Calculated properties

At the transition-state theory on r2SCAN+rVV10 level, methylsilane adsorbed on amorphous SiO2 dried to 1.4 free OH per nm², with strained Si atoms exposed (10 Pa gas pressure, 1.45 nm² cell) (remark: not checked against measurements; one patch of a glass that a learned potential made; the slab has a lower form) shows a log10 θeq of the intact molecule at 250 °C, neglecting reactions of -7.7.